DFT results

We ran r²SCAN+rVV10 on CH4 adsorbed on bare In0.5Ga0.5As(110) (coverage 0.69 per nm², intact) (remark: the alloy is an ordered stand-in) and found that its shortest nonbonded C···In distance between adsorbate C and surface In is 3.17 Å and its largest C-H bond length change, adsorbed minus free molecule is 0.004 Å.